Simulation summary

formula, theory, length of the In-N bond to the dissociating ligand before dissociation [Å], total WMBO to the leaving ligand, relaxed force constant (1/compliance constant) of the scissile bond [N/m], "Σq_Bader over the atoms of the leaving ligand, reactant state [e]", "bond snapping energy (electronic, unrelaxed fragments) [kJ/mol]"
the gas-phase reaction InH3(NMe3) → InH3 + NMe3, PBE0-D3(BJ), 2.382, 0.35, 73, 0.10, 105
gas-phase reaction In(NEt2) → In + NEt2, PBE0-D3(BJ), 2.115, 0.95, 201, -0.59, 256
gas-phase reaction InMe(NMe2)2 → InMe(NMe2) + NMe2, PBE0-D3(BJ), 2.025, 0.89, 278, -0.55, 243
gas-phase reaction InCl(NH2)2 → InCl(NH2) + NH2, PBE0-D3(BJ), 2.010, 0.93, 253, -0.49, 300